Computed values

According to r²SCAN, Sc7Ge2Te2 (Imm2) has a d ln μ/d ln V of the magnetic moment μ of 1.42 and a bulk modulus of 76.9 GPa.
At the r²SCAN level, Y4Al (I4/m) shows a ρλ along the worst axis of 45.9 ×10⁻¹⁶ Ω m².
According to r²SCAN, the Hf-Pd-Ga compound Hf2PdGa (#123) has a Pd quadrupolar coupling magnitude of 22.1 MHz, a highest NQR transition frequency for Pd of 6.63 MHz, an electric field gradient Vzz at Ga of -8.25 ×10²¹ V/m², an electric field gradient asymmetry η at the gallium nucleus of 0.00, a Ga quadrupolar coupling magnitude of 34.1 MHz and a highest NQR transition frequency for Ga of 17.1 MHz.
At the r²SCAN level, BaGaH4I (#12) shows a cell volume per atom of 20.2 Å^3/atom.
According to r²SCAN, the silver fluoride Ag3F (#25) has an average net Bader charge per Ag atom of 0.25 e and an average net Bader charge per F atom of -0.74 e.
At the r²SCAN level, the Mg-In compound Mg3In (#194) (remark: metallic, and in good metals electrons carry most of the heat) shows an electronic heat conductivity λe at room temperature by the Wiedemann–Franz–Lorenz law of 75 W/mK, a B/G of 3.21, a longitudinal speed of sound of 4.23 km/s, a speed of sound (transverse waves) of 1.99 km/s, a vm of 2.23 km/s, a Debye temperature θD of 237 K and a lower limit of lattice thermal conductivity of 0.58 W/mK.
At the r²SCAN level, the strontium tantalum oxide Sr5Ta4O15 (#165) shows an electron DOS effective mass of 1.6 m_0, a 300 K effective density of conduction-band states NC of 5.2e+19 per cm³, an energy of the next conduction band above the lowest one of 0.00 eV, a hole effective mass mh* of 8.1 m_0, a mh* (DOS) of 16 m_0 and a NV (300 K) of 1.7e+21 per cm³.
At the r2SCAN+rVV10 level, the Rh-Au-Bi compound RhAuBi4 (#123) shows a shear modulus G of 23.4 GPa, a tensile modulus of 64.3 GPa, a Poisson's ratio (μ) of 0.38, a mass per unit volume of 11.9 g cm⁻³, a bulk modulus of 86.4 GPa and a universal anisotropy index A^U of 0.92.
At the r²SCAN level, the rhodium zinc gallium germanide Rh4Zn2GaGe (#123) shows a density of states at the Fermi level of 0.17 per eV per atom.
At the r2SCAN+U+rVV10 level, the thallium tungsten bromide Tl3WBr6 (#14) shows a net magnetic moment μ of 0.00 Bohr magnetons per atom.
According to r2SCAN shifted to the HSE06 gap, bismuth tetroxide (#52) has a refractive index na at 589 nm of 2.63, a refractive index n along [010] at λ = 589 nm of 2.77 and a refractive index along the c axis at 589 nm of 2.57.
According to r²SCAN, Pd6BiSb (P4/mmm) has a total DOS at the Fermi energy calculated with SOC of 0.79 per eV per atom.
At the r²SCAN level, the Zr-Co-Pt compound Zr2CoPt (#26) shows a calculated E_gap with SO coupling of 0.00 eV.
At the r²SCAN level, the La-Hf-Pd compound La3HfPd12 (#123) shows a formation energy per atom of -0.83 eV atom⁻¹.
According to r²SCAN, Rh2GeSb (#26) has a formation energy per atom of -0.56 eV atom⁻¹.
At the HSE level, CuCoTeO6 (#7) shows a calculated E_gap of 2.01 eV.